amorphous SiO2 with an OH coverage of 4.1 nm⁻², etch step (*O)2Si(OH)2 + HF(g) + HF(g) → (*O)SiF(OH)2 + *OH + HF(g) (HF breaking the Si-O back bond, with a second HF as the proton's relay), initial d(Si–O) = 1.60, 1.63, 1.64, 1.64 Å at one Si site, 1.45 nm² supercell | r²SCAN+rVV10 (remark: one patch of a glass that a learned potential made; one site of one small amorphous model; the surface is metastable, as it has a lower form) | ZPE correction to the activation energy from the adsorbed state: -0.05 eV | zero-point vibrational energy correction to the TS energy, with separated reactants as the zero of energy: 0.11 eV | ΔZPE for co-adsorbing both reactant molecules prior to reaction: 0.16 eV | zero-point vibrational energy correction to the overall reaction energy, separated reactants to separated products: 0.08 eV